Computed values

amorphous ternary oxide containing gallium and zinc in a mole ratio of 2 to 1, O atom (neighbours Ga at 1.80 Å (which has 4 O), Ga at 1.85 Å (3 O), Zn at 1.92 Å (4 O); 2.8 Å from the defect) at an O vacancy holding one H (charge -1; as H on metal; the missing O was bonded to 3 Ga; nearest metals Ga at 1.6 Å, Ga at 1.7 Å, Ga at 2.2 Å, Zn at 3.3 Å and Ga at 3.5 Å); HSE06 ΔSCF on r²SCAN geometries (remark: not checked against measurements; a learned potential made the glass; metals trap two of the electrons; without the cell's charged background, about 0.2 eV higher per unit of positive charge); O 1s binding energy relative to the average for oxygen in the defect-free film: -0.51 eV
Si–C bond cleavage by H3PO4 in the low-k organosilicate cluster model Si(OSiH3)(OH)2-CH3 in aqueous solution, microsolvated by 3 additional H2O, c(etchant) = 1 mol/L, direct path without an adduct; ωB97M-V/SMD//B3LYP-D4 (remark: this method missed its lab check); relative Gibbs energy of the pre-reactive complex (25 °C, separated reactants as zero): 15.4 kJ mol⁻¹; ΔG‡ relative to separated reactants for Si-O bond formation, Si-C bond breaking and 3 H transfers, 25 °C: 180.4 kJ mol⁻¹; free energy of the product complex with respect to the isolated reactants at 25 °C: -78.1 kJ mol⁻¹
Ti3SiC2 (space group P63/mmc), Fe migration by the interstitial mechanism; optB86b-vdW on r²SCAN geometries (remark: not checked against measurements); migration barrier within the (001) plane: 0.57 eV; upper bound on the 3D migration barrier: 5.49 eV; formation energy of the highest transition state for Fe migration, referenced to bulk Fe: 1.53 eV
surface-bound SiBr2 on (210)-oriented HfSi (silicon termination, axial lengths b < c < a); rev-vdW-DF2 (remark: some starts fell apart, so it may be short-lived); d_min(Br–Hf), adsorbate Br to surface Hf: 2.77 Å; d_min(Si–Hf), adsorbate Si to surface Hf: 2.59 Å; max. Br-Si bond length (adsorbate): 2.48 Å